Calculated properties

When CH$_2$CCH$_2$ on nickel-terminated δ-Ni$_2$Si(100) (axes b < a < c) with a pre-existing chlorine coverage of 1.9 atoms per nm² (1.05 nm² of surface per periodic cell) is calculated with rev-vdW-DF2 (remark: the layer rearranges into a higher form than its reference, and a lower one may exist), the closest C(ads)–Ni(surf) contact is 2.00 Å, the d$_{max}$(C-H) within the adsorbate is 1.10 Å and the d$_{max}$(C-C) within the adsorbate is 1.40 Å.